1. Nb segregated at the Σ7 (21-30)[0001] symmetric tilt grain boundary in hcp Ru, replacing the least crowded ruthenium atom, one solute atom for every 0.61 nm²: r²SCAN (remark: this method missed its lab check) impurity segregation energy with respect to the substitutional position in bulk Ru (negative = attractive) -1.15 eV
2. P at the coincidence boundary between Ru (0001) and trigonal α-quartz SiO2 (0001) terminated by O, solute replacing the most open Ru atom, one per 0.82 nm², 13:4 surface-cell coincidence, 13.9° rotation, strain on SiO2 -0.9% and -0.9%: r²SCAN (remark: not checked against measurements; an idealized interface, with no sites tried inside the SiO2) impurity segregation energy with respect to the substitutional position in bulk Ru (negative = attractive) -1.60 eV
3. Al at the coincidence interface of Ru(0001) with β-Si3N4(0001), substituting for Ru 0.9 Å from the interface plane, one solute atom per 1.58 nm², matched at 25:3 surface cells, rotated by 30°, Si3N4 strained by 2.6% and 2.6%: r²SCAN (remark: not checked against measurements; an idealized interface, with no sites tried inside the Si3N4) impurity segregation energy with respect to the substitutional position in bulk Ru (negative = attractive) -0.68 eV
4. P at the coincidence interface of Ru(0001) with Si-terminated 3C-SiC(111), one solute atom per 0.76 nm², matched at 4:3 surface cells, rotated by 30°, SiC strained by 1.4% and 1.4%: r²SCAN (remark: not checked against measurements; an idealized interface, with no sites tried inside the SiC) E_seg at the most favorable segregation site, relative to a substitutional site in bulk Ru (negative if bound) -1.01 eV
5. Mo at the coincidence interface of Ru(0001) with Al-terminated α-Al2O3(0001), areal solute density 1/0.76 nm⁻², commensurate 3:1 surface cells, θ = 30°, ε(Al2O3) = -1.6%, -1.6%: r²SCAN (remark: not checked against measurements; an idealized interface, with no sites tried inside the Al2O3; the cell's two interfaces act on each other across the thin layer) E_seg at the most favorable segregation site, relative to a substitutional site in bulk Ru (negative if bound) -0.37 eV
6. Al at the coincidence interface of Ru(0001) with Ti-terminated TiN(111), substituting on the most open Ru site, one solute atom per 1.01 nm², matched at 16:13 surface cells, rotated by 13.9°, TiN strained by 0.3% and 0.3%: r²SCAN (remark: not checked against measurements; an idealized interface, with no sites tried inside the TiN) impurity segregation energy with respect to the substitutional position in bulk Ru (negative = attractive) -0.20 eV